Computed values

| Crystal | System | Functional | Remark | E_seg at the most stable segregation site, relative to a substitutional site in bulk IrAl (negative if bound) [eV] |
|---|---|---|---|---|
| Ir-site S at the [1-10] symmetric tilt Σ3 (111) grain boundary in CsCl-type IrAl | solute concentration at the boundary of 1 atom/0.62 nm² | RPBE | not checked against measurements; the solute relaxes over 1 Å off that site | -1.99 |